When one Ne atom in porous organosilicate glass (SiCOH) with two methyl groups to three Si (modelled as Si27C18O45H54) (at one cell's bottleneck, centred 2.93 Å from the nearest atom of the undisturbed glass, closest contact Ne to H 2.93 Å) is calculated with r2SCAN+rVV10 (remark: not checked against measurements; the glass is a bond-switching model; what the saddle joins is unconfirmed; a lower path may be missing), the barrier to permeation (highest point of the easiest path through the glass, relative to the free gas) is -0.04 eV, the barrier to diffusion (highest point of the easiest path through the glass, relative to the lowest site) is 0.09 eV and the zero-point correction to the barrier to permeation is 0.00 eV. We ran r2SCAN+rVV10 on one NO molecule in glassy SiO2 (at one cell's bottleneck, in a ring of 7 Si and 7 O atoms, centred 2.07 Å from the nearest atom of the undisturbed glass, closest contact N to O 2.58 Å) (remark: not checked against measurements; a learned potential made the glass; the search can miss sites where the gas takes an electron or reacts) and found that its barrier to permeation (highest point of the easiest path through the glass, relative to the free gas) is 0.50 eV, its barrier to diffusion (highest point of the easiest path through the glass, relative to the lowest site) is 0.86 eV and its zero-point correction to the barrier to permeation is 0.04 eV. We ran PBE0-D3(BJ) on r2SCAN+rVV10 geometries on one Ne atom in methylated silica glass (SiCOH) with equal numbers of methyl groups and Si atoms (simulation cell Si22C22O33H66) (at one cell's bottleneck, centred 1.57 Å from the nearest atom of the undisturbed glass, closest contact Ne to H 2.44 Å) (remark: not checked against measurements; the glass is a bond-switching model; what the saddle joins is unconfirmed; the barrier is only a lower bound for its path; one of the path's saddles is unconfirmed, so the barrier may be too low) and found that its barrier to permeation (highest point of the easiest path through the glass, relative to the free gas) is 0.21 eV and its barrier to diffusion (highest point of the easiest path through the glass, relative to the lowest site) is 0.29 eV. We ran rev-vdW-DF2 on r2SCAN+rVV10 geometries on one He atom in amorphous ZrSiO4 (at one cell's bottleneck, in a ring of 3 Zr, 2 Si and 5 O atoms, centred 1.99 Å from the nearest atom of the undisturbed glass, closest contact He to O 2.15 Å) (remark: the same calculation in r2SCAN+rVV10 missed its lab check on average over such films; a learned potential made the glass) and found that its barrier to permeation (highest point of the easiest path through the glass, relative to the free gas) is 0.69 eV and its barrier to diffusion (highest point of the easiest path through the glass, relative to the lowest site) is 0.74 eV. When one CO molecule in a-SiO2 with OH:Si = 1:6 (Si36O75H6 cell) (at one cell's bottleneck, centred 2.33 Å from the nearest atom of the undisturbed glass, closest contact C to O 2.58 Å) is calculated with rev-vdW-DF2 on r2SCAN+rVV10 geometries (remark: not checked against measurements; the glass is a bond-switching model; what the saddle joins is unconfirmed), the barrier to permeation (highest point of the easiest path through the glass, relative to the free gas) is 0.45 eV and the barrier to diffusion (highest point of the easiest path through the glass, relative to the lowest site) is 0.74 eV. We ran r2SCAN+rVV10 on one Ne atom in amorphous Nb2O5 (at one cell's bottleneck, in a ring of 6 Nb and 6 O atoms, centred 2.04 Å from the nearest atom of the undisturbed glass, closest contact Ne to O 2.56 Å) (remark: not checked against measurements; a learned potential made the glass; bonds of the glass change) and found that its barrier to permeation (highest point of the easiest path through the glass, relative to the free gas) is 0.18 eV, its barrier to diffusion (highest point of the easiest path through the glass, relative to the lowest site) is 0.33 eV and its zero-point correction to the barrier to permeation is 0.02 eV. When one Ar atom in hydrogenated amorphous silicon carbonitride (SiCN:H) with 39% H (modelled as Si36N22C28H54) (at one cell's bottleneck, in a ring of 13 Si, 10 C and 3 N atoms, centred 1.73 Å from the nearest atom of the undisturbed glass, closest contact Ar to H 2.40 Å) is calculated with r2SCAN+rVV10 (remark: not checked against measurements; the glass is a bond-switching model; the top is approximate, as no saddle converged), the barrier to permeation (highest point of the easiest path through the glass, relative to the free gas) is 0.63 eV, the barrier to diffusion (highest point of the easiest path through the glass, relative to the lowest site) is 0.87 eV and the zero-point correction to the barrier to permeation is 0.02 eV. When one triplet O2 molecule in amorphous Si28B6P4O75 (BPSG, 3 B : 2 P : 14 Si) (at one cell's bottleneck, in a ring of 7 Si, 1 B, 3 P and 11 O atoms, centred 2.42 Å from the nearest atom of the undisturbed glass, closest contact O to O 2.57 Å) is calculated with PBE0-D3(BJ) on r2SCAN+rVV10 geometries (remark: not checked against measurements; the glass is a bond-switching model; the search can miss sites where the gas takes an electron or reacts), the barrier to permeation (highest point of the easiest path through the glass, relative to the free gas) is 0.46 eV and the barrier to diffusion (highest point of the easiest path through the glass, relative to the lowest site) is 0.66 eV.